Pd6GeSi2 (space group P-62m) / r²SCAN / lattice parameter along the a axis 6.546 Å / unit cell dimension c 3.519 Å / volumetric mass density 9.756 g cm⁻³ / average nearest-neighbor distance 2.477 Å / smallest first-neighbour distance of germanium 2.509 Å / distance from germanium to the furthest atom in its first coordination sphere 2.590 Å
nitinol (space group Pmma, orthorhombic), under 9 GPa / GGA-PBEsol / lattice parameter along the a axis 4.172 Å / unit-cell edge length b 2.618 Å / unit cell dimension c 4.518 Å / volumetric mass density 7.171 g cm⁻³ / average nearest-neighbor distance 2.499 Å; vs measured: TiNi (phase not stated) at ambient pressure: density = 6.4 g/cm³